Simulation summary

Crystal & Symmetry & System & Method & Static dielectric constant \\
\hline
SrCu₂O₂ (strontium copper oxide) & No. 141 & under uniaxial strain of -0.8% in the [110] direction & r2SCAN+D4 & 13.1 \\
RbNa₄CuO₂Se & No. 123 & - & GGA-PBEsol & 9.3 \\